Calculated properties

crystal & system & functional & remark & result \\
\hline
4H-SiC(0001), with one H on each top Si atom & etch step (*C)3SiH + H2O(g) → (*C)3Si(OH) + H2(g) (H2O replacing H), 0.98 nm² cell & r2SCAN+rVV10 & on the hexagonally stacked one of this polytype's two terraces & ZPE(TS) − ZPE(adsorbed reactant) -0.05 eV; zero-point energy correction to the TS energy with respect to the isolated reactants -0.03 eV; vibrational zero-point correction to ΔE_ads of the unreacted molecule 0.01 eV; change in zero-point energy from isolated reactants to isolated products -0.16 eV \\
clean Si(001)-(2×1) apart from the reaction site & reaction SiH2Cl* → SiH2* + Cl* (decomposition of an adsorbed fragment; the group's Cl moves to a surface Si atom that is three or more bonds from its site, and its Si atom bonds to a surface Si atom that is two bonds from its site) at the two atoms of one dimer (Si-SiH2Cl and Si-Cl), 2.36 nm² supercell & r2SCAN+rVV10 & - & ZPE contribution to the activation energy -0.01 eV \\
H-terminated Ge(110) except at the reaction site & reaction Si3H8(g) → Si2H5* + SiH3* (dissociative adsorption) at two bonded surface atoms (bare Ge and bare Ge), 1.36 nm² supercell & r2SCAN+rVV10 & - & zero-point correction to Ea from the adsorbed state -0.04 eV; ZPE correction to the transition state energy, referenced to the separated reactants -0.02 eV; zero-point vibrational contribution to ΔE_ads in the pre-reaction state 0.02 eV; ZPE contribution to the overall reaction energy, from the separated reactants to the product 0.06 eV \\
otherwise adsorbate-free Si0.5Ge0.5(001) 2×1 surface, epitaxially strained to Si (−2.0%) & reaction Cl* + H* → HCl(g) (recombinative desorption) at the two atoms of one dimer (Ge-Cl and Ge-H), 2.36 nm² supercell & r2SCAN+rVV10 & one random arrangement of the alloy; the reference surface relaxed to a lower form & ZPE contribution to the activation energy -0.08 eV; zero-point energy correction to the reaction energy to the separated products -0.06 eV \\
chlorinated rutile TiO2(110), with 2.6 terminal Cl and 2.6 bridging Cl per nm² & etch step *TiCl + HCl(g) → *TiCl-Cl + H (on 1 O) (HCl splitting its H-Cl bond), 1.15 nm² cell & r2SCAN+rVV10 & includes the strain of a crowded layer; sensitive to the slab's thickness; the saddle covers only a later part of the step & zero-point vibrational energy correction to the barrier from the adsorbed state 0.01 eV; ZPE correction to the transition-state energy (vs. separated reactants) 0.04 eV \\
α-cristobalite SiO2(101) with 4.9 single silanols per nm² & reaction O-WF5* + ZnEt2 → O-WEtF4* + ZnEtF (ligand swap with a co-reactant; following O-H* + WF6 → O-WF5* + HF; the grafted W is bonded to one O of the surface), 1.63 nm² cell & r2SCAN+rVV10 & - & zero-point correction to Ea from the adsorbed state 0.00 eV; ZPE correction to the transition state energy, referenced to the separated reactants 0.01 eV; zero-point vibrational contribution to ΔE_ads in the pre-reaction state 0.01 eV; zero-point correction to ΔE_rxn, from the separated reactants to the separated products 0.01 eV \\
fluorinated β-Ga2O3(010), with 11.6 F per nm² & ligand transfer F* + HBr → Br* + HF, which hands Br to a top Ga atom (originally bonded to 3 F and 2 O), 1.37 nm² cell & r2SCAN+rVV10 & the surface is metastable, as it has a lower form & zero-point vibrational energy correction to the barrier from the adsorbed state -0.01 eV; ZPE correction to the transition-state energy (vs. separated reactants) 0.05 eV; change in zero-point energy on adsorption, before reaction 0.06 eV; change in zero-point energy from the separated reactants to the separated products 0.06 eV \\
adsorbate-free β-Si3N4(10-10) & etch step HCl(g) → Cl (on 1 Si) + H (on 1 N) (HCl splitting its H-Cl bond, starting over Si and N), cell area 1.32 nm² & r2SCAN+rVV10 & - & ZPE(TS) − ZPE(adsorbed reactant) -0.01 eV; zero-point energy correction to the TS energy with respect to the isolated reactants 0.05 eV; vibrational zero-point correction to ΔE_ads of the unreacted molecule 0.06 eV \\
hydroxylated monoclinic ZrO2(001), with 7.5 bridging OH per nm² & reaction O-H* + Hf(NEtMe)4 → O-Hf(NEtMe)3* + HNEtMe (first ligand exchange), 1.07 nm² cell & r2SCAN+rVV10 & crowded by its periodic images & ΔE_ZPE for the forward barrier from the adsorbed state -0.08 eV; ZPE correction to the TS energy (relative to separated reactants) -0.07 eV \\
hydroxylated α-Al2O3(0001), with 15.3 bridging OH per nm² & reaction O-H* + SiMe3(OEt) → O-SiMe3* + EtOH (first ligand exchange), 1.37 nm² cell & r2SCAN+rVV10 & - & zero-point correction to Ea from the adsorbed state -0.09 eV; ZPE correction to the transition state energy, referenced to the separated reactants -0.09 eV; zero-point vibrational contribution to ΔE_ads in the pre-reaction state 0.01 eV; zero-point correction to ΔE_rxn, from the separated reactants to the separated products -0.04 eV \\
Ta(110) with 4.9 Cl per nm² on its terrace & etch step *TaCl3 + *Cl → TaCl4(g) (the Ta is an adatom, and takes Cl from the terrace), 1.23 nm² cell & r2SCAN+rVV10 & - & zero-point-energy contribution to the activation barrier -0.01 eV \\